Calculated properties

Compound, Method, Remark, Base-10 logarithm of the bimolecular rate constant in cm³ molecule⁻¹ s⁻¹ for the singlet path at 100 °C in the high-pressure limit, Base-10 logarithm of the bimolecular rate constant in cm³ molecule⁻¹ s⁻¹ for the singlet path at 200 °C in the high-pressure limit, Base-10 logarithm of the bimolecular rate constant in cm³ molecule⁻¹ s⁻¹ for the singlet path at 300 °C in the high-pressure limit, Base-10 logarithm of the bimolecular rate constant in cm³ molecule⁻¹ s⁻¹ for the singlet path at 400 °C in the high-pressure limit
gas-phase ligand exchange WH2Cp2 + AlH3 → WH3Cp + AlH2Cp, transition-state theory with Eckart tunneling on PBE0-D3(BJ)//ωB97X-D3(BJ), "not checked against measurements; in ωB97M-V at 300 °C it's limited by the products' separation, so only an upper bound; a ground state's spin is unsure; one step's saddle wasn't found in DFT; needs a change of spin, so may be far slower; strong spin-orbit coupling is left out", -38.6, -31.5, -26.7, -23.4